| compound | symmetry | case | functional | remark | result |
|---|---|---|---|---|---|
| NiFe<sub>2</sub>Mn | P4mm, #99 | copper-for-nickel substitution, 1 in every 9 substituted | DFT (PBEsol) | doubtful | DOS within ~0.4 eV of E<sub>F</sub> 1.231 states/eV per atom; degree of spin polarisation around E<sub>F</sub> 11.47 %; net spin magnetization integrated over the cell 21.88 μ_B; largest on-site spin moment 2.046 μ_B |
| Sc2PdCu | Fm-3m | neutral Pd-on-Sc antisite, 32-atom cell | DFT (PBEsol) | - | DOS within ~0.4 eV of E<sub>F</sub> 0.709 states/eV per atom |